DFT results

At the r2SCAN+rVV10 level, Cs2PtAs (#38) shows a states at the Fermi level per eV per atom of its element (Pt 5d) of 0.41, a states at the Fermi level per eV per atom of its element (As 4s) of 0.003 and a states at the Fermi level per eV per atom of its element (As 4p) of 0.58.
According to r²SCAN, BaZnSn4 (#63) has a states at the Fermi level per eV per atom of its element (Ba 5d) of 0.32, a states at the Fermi level per eV per atom of its element (Zn 3d) of 0.012, a states at the Fermi level per eV per atom of its element (Sn 5s) of 0.052 and a states at the Fermi level per eV per atom of its element (Sn 5p) of 0.40.
At the r2SCAN+rVV10 level, Pa2Se4Cl (#46) shows a states at the Fermi level per eV per atom of its element (Pa 6d) of 0.063, a states at the Fermi level per eV per atom of its element (Pa 5f) of 0.75, a states at the Fermi level per eV per atom of its element (Se 4p) of 0.015 and a states at the Fermi level per eV per atom of its element (Cl 3p) of 0.014.
At the r²SCAN level, Sc3Pd12Ga (#123) shows a states at the Fermi level per eV per atom of its element (Sc 3d) of 0.41, a states at the Fermi level per eV per atom of its element (Pd 4d) of 0.58, a states at the Fermi level per eV per atom of its element (Ga 4s) of 0.15 and a states at the Fermi level per eV per atom of its element (Ga 4p) of 0.21.
According to r2SCAN+rVV10, Ag3SF6 (Cmc21) has a states at the Fermi level per eV per atom of its element (Ag 4d) of 0.020, a states at the Fermi level per eV per atom of its element (S 3p) of 0.002 and a states at the Fermi level per eV per atom of its element (F 2p) of 0.008.
At the r²SCAN level, IrPdZn5 (#123) shows a states at the Fermi level per eV per atom of its element (Ir 5d) of 0.50, a states at the Fermi level per eV per atom of its element (Pd 4d) of 0.13 and a states at the Fermi level per eV per atom of its element (Zn 3d) of 0.010.
According to r²SCAN, Ca8Mg2Au (#12) has a states at the Fermi level per eV per atom of its element (Ca 3d) of 0.94 and a states at the Fermi level per eV per atom of its element (Au 5d) of 0.037.
At the r2SCAN+rVV10 level, MnSn3Te4 (Cmmm) shows a states at the Fermi level per eV per atom of its element (Mn 3d) of 0.002, a states at the Fermi level per eV per atom of its element (Sn 5s) of 0.001, a states at the Fermi level per eV per atom of its element (Sn 5p) of 0.007, a states at the Fermi level per eV per atom of its element (Te 5s) of 0.00 and a states at the Fermi level per eV per atom of its element (Te 5p) of 0.001.
At the r2SCAN+rVV10 level, Ba2RuPtP (#129) shows a states at the Fermi level per eV per atom of its element (Ba 5d) of 0.55, a states at the Fermi level per eV per atom of its element (Ru 4d) of 0.27, a states at the Fermi level per eV per atom of its element (Pt 5d) of 0.067 and a states at the Fermi level per eV per atom of its element (P 3p) of 0.12.
At the r²SCAN level, Ni6PtSb (P-6m2) shows a states at the Fermi level per eV per atom of its element (Ni 3d) of 1.52, a states at the Fermi level per eV per atom of its element (Pt 5d) of 0.90, a states at the Fermi level per eV per atom of its element (Sb 5s) of 0.069 and a states at the Fermi level per eV per atom of its element (Sb 5p) of 0.31.
At the r²SCAN level, LiLuCuAl (#216) shows a states at the Fermi level per eV per atom of its element (Lu 5d) of 0.28, a states at the Fermi level per eV per atom of its element (Lu 4f) of 0.00, a states at the Fermi level per eV per atom of its element (Cu 3d) of 0.036 and a states at the Fermi level per eV per atom of its element (Al 3p) of 0.077.
According to r²SCAN, V4Pd5 (#139) has a states at the Fermi level per eV per atom of its element (V 3d) of 0.95 and a states at the Fermi level per eV per atom of its element (Pd 4d) of 0.21.
At the r2SCAN+rVV10 level, Cu3PTe4 (#31) shows a states at the Fermi level per eV per atom of its element (Cu 3d) of 0.059, a states at the Fermi level per eV per atom of its element (P 3p) of 0.021, a states at the Fermi level per eV per atom of its element (Te 5s) of 0.005 and a states at the Fermi level per eV per atom of its element (Te 5p) of 0.15.
According to r2SCAN+rVV10, Sr2Pd3InSb4 (P-4m2) has a states at the Fermi level per eV per atom of its element (Sr 4d) of 0.18, a states at the Fermi level per eV per atom of its element (Pd 4d) of 0.31, a states at the Fermi level per eV per atom of its element (In 5s) of 0.071, a states at the Fermi level per eV per atom of its element (In 5p) of 0.071, a states at the Fermi level per eV per atom of its element (Sb 5s) of 0.049 and a states at the Fermi level per eV per atom of its element (Sb 5p) of 0.41.
According to r²SCAN, LaNi3Sn2 (#189) has a states at the Fermi level per eV per atom of its element (La 5d) of 0.70, a states at the Fermi level per eV per atom of its element (La 4f) of 0.060, a states at the Fermi level per eV per atom of its element (Ni 3d) of 0.59, a states at the Fermi level per eV per atom of its element (Sn 5s) of 0.033 and a states at the Fermi level per eV per atom of its element (Sn 5p) of 0.35.
According to r²SCAN, Mg2IrZn6 (#136) has a states at the Fermi level per eV per atom of its element (Ir 5d) of 0.39 and a states at the Fermi level per eV per atom of its element (Zn 3d) of 0.006.
At the r²SCAN level, Hf2Co3 (#64) shows a states at the Fermi level per eV per atom of its element (Hf 5d) of 0.63 and a states at the Fermi level per eV per atom of its element (Co 3d) of 0.64.
At the r²SCAN level, V3MoRu (C2/m) shows a states at the Fermi level per eV per atom of its element (V 3d) of 0.60, a states at the Fermi level per eV per atom of its element (Mo 4d) of 0.27 and a states at the Fermi level per eV per atom of its element (Ru 4d) of 0.25.
According to r2SCAN+rVV10, LaMg5Sb4 (P-3m1) has a states at the Fermi level per eV per atom of its element (La 5d) of 1.09, a states at the Fermi level per eV per atom of its element (La 4f) of 0.15, a states at the Fermi level per eV per atom of its element (Sb 5s) of 0.012 and a states at the Fermi level per eV per atom of its element (Sb 5p) of 0.070.
At the r²SCAN level, La13Zn2 (P-1) shows a states at the Fermi level per eV per atom of its element (La 5d) of 1.05, a states at the Fermi level per eV per atom of its element (La 4f) of 0.12 and a states at the Fermi level per eV per atom of its element (Zn 3d) of 0.013.
At the r²SCAN level, Mg7Al (#225) shows a states at the Fermi level per eV per atom of its element (Al 3p) of 0.55.
At the r²SCAN level, TiPdIn2 (#63) shows a states at the Fermi level per eV per atom of its element (Ti 3d) of 0.93, a states at the Fermi level per eV per atom of its element (Pd 4d) of 0.12, a states at the Fermi level per eV per atom of its element (In 5s) of 0.020 and a states at the Fermi level per eV per atom of its element (In 5p) of 0.14.
At the r²SCAN level, HfZn12 (#139) shows a states at the Fermi level per eV per atom of its element (Hf 5d) of 1.02 and a states at the Fermi level per eV per atom of its element (Zn 3d) of 0.007.
At the r²SCAN level, Th2In (#140) shows a states at the Fermi level per eV per atom of its element (Th 6d) of 0.70, a states at the Fermi level per eV per atom of its element (Th 5f) of 0.18, a states at the Fermi level per eV per atom of its element (In 5s) of 0.048 and a states at the Fermi level per eV per atom of its element (In 5p) of 0.42.